Computed values

## SnPtS₃Se [#156]
HSE06 hybrid DFT results
remark: doubtful: the step to a band edge, which was taken from another method's bands, may not hold here
calculated band gap E_g: 1.2 eV

## cubic BaZrO₃ [#221], in the SrZrO₃ lattice
HSE06@PBE results
calculated band gap E_g: 5.1 eV
experimental value: unstrained BaZrO3 (cubic perovskite, Pm-3m): band gap = 5.3 eV

## Ag₉InSnBi [#156], +2% biaxial (0001) strain at constant perpendicular cell length
DFT (PBE) results
calculated band gap E_g: 0.0 eV

## ordered Mg₀.₅Zn₀.₅O [#156], ordered, space group P3m1, 17% unlike pairs
PBE+D3 results
calculated band gap E_g: 1.7 eV
experimental value: Mg0.5Zn0.5O (alloy): band gap = 4.5 eV (film)